| compound | system | theory | remark | result |
|---|---|---|---|---|
| amorphous InGaZnO$_4$ with 6.9 OH/nm² | band of the wag of CH2 bonded to C and N (mixed with the umbrella of CH3 bonded to C; 2 modes per cell) at the reacting site before the step O-SiH2(NEt2)* + H2O → O-SiH2(OH)* + HNEt2 (earlier: SiH2(NEt2)2 binds at O-H and loses NEt2 as HNEt2), slab model with a cell area of 1.2 nm² | GGA-PBEsol | not checked against measurements; one small patch, and a learned potential made the glass; rough, from few k-points | IR intensity per cell summed over both in-plane directions 30 km/mol |
| α-cristobalite SiO$_2$(101) surface with 4.9 single silanol groups per nm² | band of the torsion of OH bonded to Si (mixed with the bend of OH bonded to Hf; the higher in wavenumber of 2 such; one mode per cell) at the reacting site before the step O-Hf(C5H5)(OH)2* + H2O → O-Hf(OH)3* + CpH (earlier: HfCp(NMe2)3 binds at O-H and loses NMe2 as HNMe2, then H2O replaces the grafted group's NMe2 with OH, releasing HNMe2 (twice)), slab model with a cell area of 1.6 nm² | GGA-PBEsol | not checked against measurements | infrared band strength per cell for out-of-plane polarisation 22 km/mol |
| pristine Ge(001)(2×1) | band of the antisymmetric P-H stretch of PH2 bonded to Ge (one mode per cell) at the reacting site after the step PH3(g) → PH2* + H* (at the two atoms of one dimer (bare Ge and bare Ge)), slab model with a cell area of 2.6 nm² | GGA-PBEsol | not checked against measurements; the product may have lower forms | infrared band strength per cell for out-of-plane polarisation 1.3 km/mol |
| hydroxylated monoclinic HfO2(-111), with 2.3 terminal OH and 2.3 bridging OH per nm² | band of the bend of OH bonded to two Hf (the higher in wavenumber of 2 such; one mode per cell) at the reacting site before the step O-H* + InMe3 → O-InMe2* + CH4, 1.3 nm² cell | rev-vdW-DF2 | not checked against measurements | infrared band strength per cell for out-of-plane polarisation 0.2 km/mol |
| AlN(10$\bar{1}$0) passivated with one OH group on every outermost Al and one H atom on every outermost N | band of the bend of OH bonded to Al (mixed with the Al-O stretch of OH bonded to Al; 4 modes per cell) at the reacting site before the step O-H* + HfCl4 → O-HfCl3* + HCl, slab model with a cell area of 0.9 nm² | HSE06-D3(BJ) | not checked against measurements; this method's intensities are noisy here, and weak ones by twofold or more | infrared band strength per cell for out-of-plane polarisation 79 km/mol |
| H$_2$S/zb-ZnS(110) (one molecule per top-layer Zn, 1/3 dissociated into SH and H) | band of the wag of SH2 bonded to Zn (the lower in wavenumber of 2 such; one mode per cell) at the reacting site before the step S-H* + MoO2Cl2 → S-MoO2Cl* + HCl, slab model with a cell area of 1.2 nm² | rev-vdW-DF2 | not checked against measurements | infrared band strength per cell for out-of-plane polarisation 0.7 km/mol |
| Si(100)-(2×1):H,OH (one of each per dimer, OH at the same end of every dimer in a row) | band of the Mo-O stretch of O bonded to Mo and Si (mixed with the Si-O stretch of O bonded to Mo and Si; one mode per cell) at the reacting site after the step O-H* + MoO2Cl2 → O-MoO2Cl* + HCl, slab model with a cell area of 1.2 nm² | r2SCAN+rVV10 | not checked against measurements; the product may have lower forms | infrared band strength per cell for out-of-plane polarisation 0.4 km/mol |
| hydroxylated α-Al2O3(0001), with 15.3 bridging OH per nm² | band of the rock of CH3 bonded to Si (mixed with the bend of OH bonded to two Al; the highest in wavenumber of 3 such; 2 modes per cell) at the reacting site before the step O-SiMe3* + Al2Me6 → O-Al2Me5* + SiMe4 (earlier: SiMe3(NMe2) binds at O-H and loses NMe2 as HNMe2), 1.4 nm² cell | GGA-PBEsol | not checked against measurements | infrared band strength per cell for out-of-plane polarisation 7.2 km/mol |
| pristine Ru(0001) | band of the wag of H bonded to B and Ru (the lower in wavenumber of 2 such; one mode per cell) at the reacting site after the step BH3 → BH2* + H*, slab model with a cell area of 1.0 nm² | r2SCAN+rVV10 | not checked against measurements; the product may have lower forms | infrared band strength per cell for out-of-plane polarisation 0.0 km/mol |
| bare Si$_{0.25}$Ge$_{0.75}$(001)-2×1 | band of the Si-Si stretch of SiH2 bonded to C and Si (mixed with the motion of the slab's own bonds; one mode per cell) at the reacting site after the step SiH3CH3(g) → SiH2CH3* + H* (at the two atoms of one dimer (bare Si and bare Si)), slab model with a cell area of 2.5 nm² | r2SCAN+rVV10 | not checked against measurements; the product may have lower forms | infrared band strength per cell for out-of-plane polarisation 0.5 km/mol |
| pristine W(110) | band of the rock of CH3 bonded to C (mixed with the C-C stretch of CH3 bonded to C; the lower in wavenumber of 2 such; one mode per cell) at the reacting site after the step EtSH → SEt* + H* (EtSH dissociates at a bond to H), slab model with a cell area of 1.1 nm² | rev-vdW-DF2 | not checked against measurements; the product may have lower forms | infrared band strength per cell for out-of-plane polarisation 6.4 km/mol |
| TiN(111) capped by a complete NH layer at the positions of the next N layer | band of the skeletal bend at Mo bonded to Cl, N and two O (one mode per cell) at the reacting site after the step N-H* + MoO2Cl2 → N-MoO2Cl* + HCl, slab model with a cell area of 0.9 nm² | GGA-PBEsol | not checked against measurements; an idealized termination; the product may have lower forms | infrared band strength per cell for out-of-plane polarisation 0.8 km/mol |
| pristine Rh(111) | band of the antisymmetric C-H stretch of CH3 bonded to three Rh (2 modes per cell) at the reacting site after the step InMe3 → InMe2* + Me*, slab model with a cell area of 1.0 nm² | r2SCAN+rVV10 | not checked against measurements; the product may have lower forms | infrared band strength per cell for out-of-plane polarisation 0.0 km/mol |
| bare Mo(110) | band of the antisymmetric N-C stretch of CH3 bonded to N (mixed with the rock of CH3 bonded to N; one mode per cell) at the reacting site before the step NMe2* + H* → HNMe2 (earlier: HNMe2 dissociates at a bond to H), 1.1 nm² cell | rev-vdW-DF2 | not checked against measurements | infrared band strength per cell for out-of-plane polarisation 0.0 km/mol |
| hydroxyl-terminated bixbyite Y$_2$O$_3$(111) with 3.1 bridging OH groups per square nanometer | band of the antisymmetric deformation of CH3 bonded to Si (6 modes per cell) at the reacting site after the step O-H* + SiMe3(NMe2) → O-SiMe3* + HNMe2, slab model with a cell area of 1.9 nm² | GGA-PBEsol | not checked against measurements; the product may have lower forms | infrared band strength per cell for out-of-plane polarisation 8.3 km/mol |
| pristine Ir(111) | band of the Ir-H stretch of IrH bonded to 9 Ir (one mode per cell) at the reacting site before the step Et* + H* → C2H6 (earlier: C2H6 dissociates at a bond to H), slab model with a cell area of 1.0 nm² | r2SCAN+rVV10 | not checked against measurements | infrared band strength per cell for out-of-plane polarisation 0.9 km/mol |
| β-Si$_3$N$_4$(0001) with 6.0 NH$_2$/nm² and 6.0 NH/nm² | band of the skeletal bend at Si bonded to C, N and two O (mixed with the skeletal bend at CH bonded to two C; the 3rd highest in wavenumber of 3 such; one mode per cell) at the reacting site after the step N-H* + SiPh(OMe)3 → N-SiPh(OMe)2* + MeOH, slab model with a cell area of 1.5 nm² | GGA-PBEsol | not checked against measurements; the product may have lower forms; less sure, as it couples to atoms that were held | infrared band strength per cell for out-of-plane polarisation 14 km/mol |
| bare MgO(100) | band of the skeletal bend at N bonded to two C and Mg (mixed with the Mg-N stretch of N bonded to two C and Mg; rock of CH3 bonded to N; one mode per cell) at the reacting site after the step SiMe3(NMe2) → SiMe3* + NMe2*, 1.4 nm² cell | rev-vdW-DF2 | not checked against measurements; the product may have lower forms | infrared band strength per cell for out-of-plane polarisation 7.2 km/mol |
| θ-TaN(0001), with a full layer of NH in the places of the next N | band of the N-H stretch of NH bonded to three Ta (12 modes per cell), slab model with a cell area of 0.9 nm² | rev-vdW-DF2 | not checked against measurements; an idealized termination | infrared band strength per cell for out-of-plane polarisation 1.8 km/mol |